Calculated properties

transition-state theory on ωB97M-V//r2SCAN+rVV10 gives the reaction O-[C4H12NSi]* + Hf(MeCp)2Me2 → O-Hf(MeCp)2Me* + [C4H12NSi]Me (Hf(MeCp)2Me2 = dimethylbis(methylcyclopentadienyl)hafnium) at a full inhibitor layer of bis(dimethylamino)dimethylsilane (bound by SiMe2(NMe2)2 + H* → SiC4H12N* + C2H7N; 2.1 per nm²), less one molecule per cell, on a-SiO2 (4.1 OH/nm²) (1.45 nm² supercell, gas pressure 10 Pa) (remark: not checked against measurements; a higher saddle may lie on the way; from a constrained structure, not a true saddle; one patch of a glass that a learned potential made; the reference layer relaxed to a lower form; the slab has a lower form; the true top may be higher; with estimated vibrations) a log10 of the rate constant from the adsorbed state in s⁻¹ at 250 °C of -16.1. transition-state theory on optB88-vdW//r2SCAN+rVV10 gives the reaction TiCl4 → TiCl3* + Cl* at a full inhibitor layer of acetic acid (bound by AcOH → C2H3O2* + ½ H2; 7.6 per nm²), less one molecule per cell, on pristine Ru(0001) (1.57 nm² supercell, gas pressure 10 Pa) (remark: not checked against measurements; from a constrained structure, not a true saddle; includes a rearrangement of the surface; the top may be a constrained point on the way into the layer; with estimated vibrations) a log10 of the rate constant from the adsorbed state in s⁻¹ at 250 °C of 4.4. transition-state theory on rev-vdW-DF2//r2SCAN+rVV10 predicts that the reaction Zr(NMe2)4 → Zr(NMe2)3* + NMe2* (Zr(NMe2)4 = tetrakis(dimethylamido)zirconium) on bare Cu(111) (0.88 nm² cell, gas at 10 Pa) (remark: this method missed its lab check on sticking probabilities; crowded by its periodic images) has a log10 of the rate constant from the adsorbed state in s⁻¹ at 250 °C of 7.1. transition-state theory on ωB97M-V//r2SCAN+rVV10 gives the reaction [C2H2N3]* + Ru(EtCp)2 → EtCp* + [C2H2N3]Ru(EtCp) (Ru(EtCp)2 = bis(ethylcyclopentadienyl)ruthenium) at a full inhibitor layer of 1,2,4-triazole (bound by triazole + NH2* → C2H2N3* + NH3; 3.4 per nm²), less one molecule per cell, on amorphous Si3N4 with 4.3 NH2 and 4.3 NH per 100 Å² of surface (1.16 nm² supercell, gas pressure 10 Pa) (remark: not checked against measurements; from a constrained structure, not a true saddle; its edge-sharing tetrahedra may be unusually reactive; one patch of a glass that a learned potential made; the slab has a lower form; with estimated vibrations) a log10 of the rate constant from the adsorbed state in s⁻¹ at 250 °C of -44.3. transition-state theory on optB88-vdW//r2SCAN+rVV10 gives the reaction O-H* + MoCp2H2 → O-MoH2(C5H5)* + CpH (MoCp2H2 = bis(cyclopentadienyl)dihydridomolybdenum) on a-TiO2 (4.1 OH/nm²) (1.46 nm² supercell, gas pressure 10 Pa) (remark: r2SCAN+rVV10 missed its lab check on sticking probabilities; a lower path may exist; one patch of a glass that a learned potential made; with estimated vibrations) a log10 of the rate constant from the adsorbed state in s⁻¹ at 250 °C of -1.0. transition-state theory on optB88-vdW//r2SCAN+rVV10 gives the reaction Mo(C6H6)2 → Mo(C6H6)* + C6H6 at a full inhibitor layer of aniline (bound by aniline + OH* → C6H6N* + H2O; 4.5 per nm²), less one molecule per cell, on a-Al2O3 (7.2 OH/nm²) (1.11 nm² supercell, gas pressure 10 Pa) (remark: not checked against measurements; from a constrained structure, not a true saddle; one patch of a glass that a learned potential made; the constraint may raise the top; the slab has a lower form; with estimated vibrations) a log10 of the rate constant from the adsorbed state in s⁻¹ at 250 °C of -34.1. transition-state theory on optB88-vdW//r2SCAN+rVV10 gives the reaction Ru(tmm)(CO)3 → Ru(tmm)(CO)3* (between the inhibitors; Ru(tmm)(CO)3 = tricarbonyl(trimethylenemethane)ruthenium) at a full inhibitor layer of bis(dimethylamino)dimethylsilane (bound by SiMe2(NMe2)2 → SiC6H17N2* + ½ H2; 2.0 per nm²) on pristine Mo(110) (1.54 nm² supercell, gas pressure 10 Pa) (remark: not checked against measurements; from a constrained structure, not a true saddle; the inhibitors move aside, over an unknown barrier; the top may be a constrained point on the way into the layer; with estimated vibrations) a log10 of the rate constant from the adsorbed state in s⁻¹ at 250 °C of 11.7. transition-state theory on HSE06-D3(BJ)//r2SCAN+rVV10 gives the reaction [C2H3O2]* + Ru(tmm)(CO)3 → [C2H3O2]Ru(tmm)(CO)2* + CO (Ru(tmm)(CO)3 = tricarbonyl(trimethylenemethane)ruthenium) at a full inhibitor layer of acetic acid (bound by AcOH + OH* → C2H3O2* + H2O; 3.4 per nm²), less one molecule per cell, on amorphous WO3 with 4.1 OH per nm² (a model of tungsten's native oxide) (1.46 nm² cell, gas at 10 Pa) (remark: not checked against measurements; an unconfirmed saddle; one patch of a glass that a learned potential made; with estimated vibrations) a log10 of the rate constant from the adsorbed state in s⁻¹ at 250 °C of -7.6. transition-state theory on HSE06-D3(BJ)//r2SCAN+rVV10 gives the reaction O-H* + MoCl5 → O-MoCl4* + HCl at a full inhibitor layer of butylphosphonic acid (bound by BuPO3H2 + OH* → PC4H10O3* + H2O; 4.7 per nm²), less one molecule per cell, on a-Ta2O5 (4.7 OH/nm²) (1.27 nm² supercell, gas pressure 10 Pa) (remark: not checked against measurements; from a constrained structure, not a true saddle; one patch of a glass that a learned potential made; the reference layer relaxed to a lower form; the slab has a lower form; with estimated vibrations) a log10 of the rate constant from the adsorbed state in s⁻¹ at 400 °C of -5.9. transition-state theory on optB88-vdW//r2SCAN+rVV10 predicts that the reaction [C2H3O2]* + Hf(NO3)4 → NO3* + [C2H3O2]Hf(NO3)3* at a full inhibitor layer of acetic acid (bound by AcOH → C2H3O2* + ½ H2; 7.4 per nm²) on pristine W(110) (1.48 nm² supercell, gas pressure 10 Pa) (remark: not checked against measurements; from a constrained structure, not a true saddle; the adsorbed precursor is ionized, so this holds only at about one per cell; with estimated vibrations) has a log10 of the rate constant from the adsorbed state in s⁻¹ at 250 °C of -31.4. transition-state theory on ωB97M-V//r2SCAN+rVV10 predicts that the reaction O-H* + Ru(tmm)(CO)3 → O-Ru(CO)3(tmm·H)* (Ru(tmm)(CO)3 = tricarbonyl(trimethylenemethane)ruthenium) at a full inhibitor layer of (dimethylamino)trimethylsilane (bound by SiMe3(NMe2) + H* → SiC3H9* + C2H7N; 2.5 per nm²) on amorphous Si2N2O with 1.7 NH2, 3.4 OH and 3.4 NH per nm² (1.18 nm² cell, gas at 10 Pa) (remark: not checked against measurements; from a constrained structure, not a true saddle; its edge-sharing tetrahedra may be unusually reactive; one patch of a glass that a learned potential made; the slab has a lower form; with estimated vibrations) has a log10 of the rate constant from the adsorbed state in s⁻¹ at 250 °C of -23.5. transition-state theory on HSE06-D3(BJ)//r2SCAN+rVV10 gives the reaction O-H* + Hf(MeCp)2Me(OMe) → O-Hf(MeCp)2(OMe)* + CH4 (Hf(MeCp)2Me(OMe) = methoxo(methyl)bis(methylcyclopentadienyl)hafnium) at a full inhibitor layer of aniline (bound by aniline + OH* → C6H6N* + H2O; 4.2 per nm²) on a-HfO2 (6.7 OH/nm²) (1.19 nm² supercell, gas pressure 10 Pa) (remark: not checked against measurements; a surface atom is drawn up, over an unknown barrier; from a constrained structure, not a true saddle; one patch of a glass that a learned potential made; with estimated vibrations) a log10 of the rate constant from the adsorbed state in s⁻¹ at 250 °C of -25.9.